At the LDA on rescaled PBEsol geometries level, the [011] step on the (100) surface of cobalt (Co) [Fm-3m] (unreconstructed, one layer high, from the vicinal (3 -1 1) surface with terraces 3.7 Å wide) (remark: the same calculation in r2SCAN+rVV10 missed its lab check) shows a step energy per repeat unit along the edge of 196 meV and a step line energy of 81.0 meV/Å.

At the DFT (PBEsol) level, the close-packed B-type step (triangular microfacet) on the (111) surface of nickel (Ni) [Fm-3m] (unreconstructed, one layer high, from the vicinal (553) surface with terraces 9.2 Å wide) (remark: the same calculation in r2SCAN+rVV10 missed its lab check) shows a step energy per repeat unit along the edge of 418 meV and a step line energy of 170.7 meV/Å.